DFT results

NbMn (Cmmm, No. 65) by DFT-PBE => electronic DOS in a window of about ±0.2 eV centered on the Fermi energy 1.094 states/eV per atom, mean carrier speed at the Fermi energy 3.937 10⁵ m/s, spin polarization near the Fermi level 35.63 %, largest local spin magnetic moment μ_spin 0.775 Bohr magnetons
InAlS3 (Cm, No. 8) by PBE+D3(BJ) => cell volume per atom 21 Å³/atom
HfMoCo2Si2 (Pmc21, No. 26), (001) in-plane biaxial strain of -0.75% by WC => electronic DOS in a window of about ±0.4 eV centered on the Fermi energy 0.573 states/eV per atom
hcp Pd (P63/mmc, No. 194), +2.25% [1-100]/[0001] shear strain by CHGNet 0.3.0 (machine-learned potential) (remark: without LO-TO splitting) => highest-frequency Γ mode without LO–TO splitting 173 1/cm